{"formula": "C17H15BrO2S", "sg": "#2", "xc": "r2SCAN+rVV10 shifted to the HSE06 gap", "RI at 589 nm (vibration direction 21° from a)": 1.62, "index of refraction at 23° to the b-axis for a wavelength of 589 nm": 1.96, "RI at 589 nm (23° from the c axis)": 2.33}
{"formula": "KInGa2Br8", "sg": "P-3", "xc": "r2SCAN+rVV10 shifted to the HSE06 gap", "ordinary index n_o at 589 nm (E ⊥ c)": 1.91, "n (E ∥ c, λ = 589 nm)": 1.96}
{"formula": "C14H18MgO6", "sg": "#14", "xc": "r2SCAN+rVV10 shifted to the HSE06 gap", "RI at 589 nm (8° from the c axis)": 1.61, "n(589 nm) nearly ⊥ bc": 1.77, "n (E ∥ b, λ = 589 nm)": 1.88}
{"formula": "Ho-211 (CuHo2BaO5)", "xc": "r2SCAN shifted to the HSE06 gap", "n_a(589 nm)": 2.09, "n (E ∥ b, λ = 589 nm)": 2.08, "n (E ∥ c, λ = 589 nm)": 1.98}
{"formula": "C26H16N2S2", "sg": "#2", "xc": "r2SCAN+rVV10 shifted to the HSE06 gap", "index of refraction at 33° to the b-axis for a wavelength of 589 nm": 1.64, "RI at 589 nm (vibration direction 27° from a)": 2.26, "RI at 589 nm (25° from the c axis)": 4.66}
{"formula": "Hf3O3N2", "sg": "#63", "xc": "r2SCAN shifted to the HSE06 gap", "n_a(589 nm)": 2.33, "n (E ∥ b, λ = 589 nm)": 2.18, "n (E ∥ c, λ = 589 nm)": 2.22}
{"formula": "C19H15NO2", "sg": "P-1", "xc": "r2SCAN+rVV10 shifted to the HSE06 gap", "RI at 589 nm (34° from the c axis)": 1.76, "RI at 589 nm (vibration direction 29° from a)": 1.99, "index of refraction at 25° to the b-axis for a wavelength of 589 nm": 2.07}
{"formula": "ZrMgBi2O6", "sg": "#146", "xc": "r2SCAN shifted to the HSE06 gap", "ordinary index n_o at 589 nm (E ⊥ c)": 2.36, "n (E ∥ c, λ = 589 nm)": 2.30}
{"formula": "NaCrZr2F11", "sg": "C2/m", "xc": "r2SCAN+U shifted to the HSE06 gap", "n (E ∥ c, λ = 589 nm)": 1.48, "refractive index n at 589 nm for polarisation normal to (100)": 1.51, "n (E ∥ b, λ = 589 nm)": 1.51}
{"formula": "AgY3SiS7", "sg": "#173", "xc": "r2SCAN shifted to the HSE06 gap", "ordinary index n_o at 589 nm (E ⊥ c)": 2.74, "n (E ∥ c, λ = 589 nm)": 2.69}
{"formula": "NpSc2YO8", "sg": "#65", "xc": "r2SCAN shifted to the HSE06 gap", "n_a(589 nm)": 2.17, "n (E ∥ b, λ = 589 nm)": 2.27, "n (E ∥ c, λ = 589 nm)": 2.29}
{"formula": "Mg3IrH5", "sg": "C2", "xc": "r2SCAN shifted to the HSE06 gap", "RI at 589 nm (47° from the c axis)": 2.65, "n (E ∥ b, λ = 589 nm)": 3.01, "RI at 589 nm (vibration direction 20° from a)": 3.79}